First-principles data

A Cr substitutional on Te in triclinic Sr$_{7}$V$_{4}$Te$_{12}$O$_{41}$ in P$\bar{1}$, no. 2 was studied in r2SCAN, against HSE06's band edges, where its donor ionization energy equals 2.41 eV, its acceptor ionisation energy (E$_{A}$ − E$_{V}$) equals 2.27 eV and its min(E$_{T}$ − E$_{V}$, E$_{C}$ − E$_{T}$) for the deepest defect level equals 1.72 eV.
Within r²SCAN, TmNiC2 in Amm2 (remark: 4f moments left out) is found to have a magnetization M of 0.00 μB per atom.